HSE06 ΔSCF on r²SCAN geometries gives Sc substituting for Ga (Sc_{Ga}) in β-gallium(III) oxide (C2/m, #12) (charge 0, on the Ga site with 6 O at 1.94 to 2.07 Å, atom: Ga with 6 O at 1.95 to 2.07 Å, 4.6 Å from the defect) (remark: such values missed their lab check, which had only other elements) a Ga 2p binding energy shift with respect to the corresponding site in the pristine bulk of 0.03 eV and a Ga 2p BE shift referenced to the mean over Ga sites in the pristine host of -0.01 eV.

r²SCAN ΔSCF predicts that a Ga atom (with a share of the trapped electrons; neighbours O at 1.90, 1.90 and 1.92 Å; nearest metal Ga at 2.56 Å; 1.35 Å from the defect) at an O vacancy (charge 0; the missing O was bonded to 4 Ga; nearest metals Ga at 1.3 Å, Ga at 1.6 Å, Ga at 2.3 Å, Ga at 2.3 Å and Ga at 3.4 Å) in amorphous ternary oxide containing indium and gallium in a mole ratio of 1 to 5 (remark: not checked against measurements; a learned potential made the glass) has a Ga 2p core-level binding energy shift relative to the Ga average in the defect-free film of -0.47 eV.

PBEsol ΔSCF on HSE06 geometries predicts that a Ga atom (bonded to 3 O at 1.75 to 1.83 Å and 1 F at 1.92 Å; bonded to the added F; 1.1 Å into the amorphous InGa3Zn2O8 from the interface) at an O vacancy with added F (charge +1; 0.8 Å into the amorphous InGa3Zn2O8 from the interface) in a stack of a-HfO2/a-InGa3Zn2O8 stack (remark: atoms' shifts narrowly missed their lab check; one small model of the interface; includes a wider rearrangement of the stack) has a Ga 2p BE shift vs. the same atom without the defect of 0.72 eV, an initial-state Ga 2p binding energy shift relative to the same atom in the defect-free structure of 0.63 eV and a final-state component of the Ga 2p CLS vs. the same atom in the defect-free cell of 0.09 eV.

HSE06 ΔSCF on r²SCAN geometries predicts that a Ga atom (with a share of the trapped electrons; neighbours O at 1.86, 1.89 and 1.97 Å; nearest metal Zn at 2.49 Å; 1.37 Å from the defect) at an O vacancy (charge 0; the missing O was bonded to 1 In, 1 Ga and 1 Zn; nearest metals Ga at 1.4 Å, Zn at 1.8 Å, In at 2.2 Å, Zn at 3.0 Å and In at 3.5 Å) in amorphous InGaZnO4 of low density (5.24 g/cm³) (remark: not checked against measurements; a learned potential made the glass) has a Ga 2p core-level binding energy shift relative to the Ga average in the defect-free film of -0.70 eV.